First-principles data

silicon-I, As_{Si}-Se_{Si} complex / r2SCAN (remark: at or just beyond a band edge in HSE06) / (+2/+1) level relative to the valence band maximum -0.21 eV
YSbSe3 (P21/m), Y_{Sb}, in the growth environment that most promotes this defect / r²SCAN+rVV10 with HSE06 band edges / defect formation energy with EF halfway between the VBM and CBM 0.07 eV